Simulation summary

1. tetragonal MoVCoO6 (P4_2nm): r²SCAN+rVV10 calculated density 5.41 g/cm^3, cohesive energy Ec 5.77 eV atom⁻¹, DOS at the Fermi level 0.202 per eV per atom
2. tetragonal TiLaGe (I4/mmm): PBE net spin moment 0.53 μ_B/atom
3. wolframite indium orthotantalate (P2/c): an optimally tuned hybrid (PBE-based) SR exact-exchange weight from optimal tuning 23.9 %, position variance ⟨r²⟩ − ⟨r⟩² of the tuning Wannier function 1.10 Å²
4. orthorhombic PtRb2SbAs (Pnma): HSE06 calculated Eg 1.68 eV
5. orthorhombic copper chromate (Cmcm): r2SCAN largest atom-resolved magnetic moment 0.68 μ_B, saturation magnetisation μ_0M_s 0.00 T, E(lowest non-FM order) − E(FM) -6 meV per magnetic atom
6. orthorhombic NbKS3 (Cmc2_1): HSE06 calculated lowest direct bandgap 1.55 eV, calculated density 2.64 g/cm^3
7. trigonal ordered Cs0.5Li0.5NbO3 (P-3): r2SCAN heat of formation -2.73 eV atom⁻¹
8. LiIr3 (P63/mmc): r2SCAN calculated density 17.97 g/cm^3, cohesive energy Ec 5.71 eV atom⁻¹, DOS at the Fermi level 0.90 per eV per atom
9. NaCuMn2O6 (Cmcm): r²SCAN+rVV10 calculated lowest direct bandgap 1.58 eV
10. cubic potassium monosilicide (I-43m), start: HSE06: derived from G₀W₀@HSE06 one-shot GW bandgap correction ΔEg on top of HSE06 0.86 eV
11. monoclinic Bi2OSe2 (P2_1/c): r²SCAN+rVV10 calculated density 8.36 g/cm^3, formation energy ΔEcp relative to the most competing phases 72 meV/atom, cohesive energy Ec 3.37 eV atom⁻¹
12. triclinic Ni2PO4F (P-1): r²SCAN+U net spin moment 0.00 μ_B/atom